PBEsol+DMFT predicts that Ta3Ru (Fm-3m, #225) has a largest lasting moment of a d shell in the paramagnet of 0.077 μB, a largest instantaneous moment of a d shell of 1.535 μB and a mass enhancement of the quasiparticles of 1.033.

HISS+SOC gives the (110) surface of wurtzite-derived Mg2SbN3 (Cmc21) (5.1 Å film) a computed smallest direct gap of 2.478 eV.

DFT-PBEsol gives TaNb4Fe (C2/m) a density of states within about 0.4 eV of the Fermi level of 0.866 states/eV per atom, a spin polarisation near the Fermi level of 1.26 %, a shear modulus (Hill average) of 59.81 GPa, a Young's modulus (Hill average) of 163.1 GPa, a highest zone-centre vibration of the computed cell of 254.1 cm⁻¹ and a largest spin moment on one atom of 0.464 μB.

rev-vdW-DF2 gives TiPo (P6_3/mmc, #194) a density of states within about 0.2 eV of the Fermi level of 0.860 states/eV per atom and a mean Fermi velocity of 1.924 10⁵ m/s.

DFT-PBEsol gives a film with its surfaces parallel to the (100) planes of scandium nickel borocarbide (about 8 Å thick (on the ordered crystal's own axes), with Co for the outermost Ni) a density of states within about 0.2 eV of the Fermi level of 0.500 states/eV per atom.

DFT-r2SCAN predicts that V(Bi) (q = 0) (site 2 of 2) in Bi3AsSe2 (C2/c, #15) (36-atom cell, from the pure elements) (remark: doubtful: the cells may differ in a second way, such as a distortion that only some of them made, so their differences needn't come from the stated change) has a formation energy of -0.9 eV.

DFT-PBEsol gives the (11-20) surface of Pt2CuZn (R-3m) (5.5 Å film) a density of states within about 0.2 eV of the Fermi level of 0.638 states/eV per atom.

DFT-r2SCAN gives V(Pt) (q = 0) in Pt2NiGa (P4/mmm, #123) (32-atom cell) a density of states within about 0.4 eV of the Fermi level of 0.790 states/eV per atom.

r²SCAN+rVV10 gives F(O) (site 3 of 3) in NaPb2O6I (P2_1/c, #14) (1 in 24) a net spin moment of the cell of 1 μB and a largest spin moment on one atom of 0.181 μB.

DFT-PBEsol predicts that Sr3SSe2 (P-3m1, #164) has an elastic Debye temperature of 286.4 K.

PBEsol+D3(BJ) gives Au(Se) (q = 0) in AuGaSe2 (P4_2/m, #84) (32-atom cell, from the pure elements) (remark: doubtful: it includes the strain energy of another functional's geometry) a formation energy of 2.5 eV.

DFT-PBEsol predicts that the (110) face of SrY4Rh5 (P4/mmm, #123) (4.8 Å film) (remark: doubtful) has a density of states within about 0.2 eV of the Fermi level of 0.598 states/eV per atom.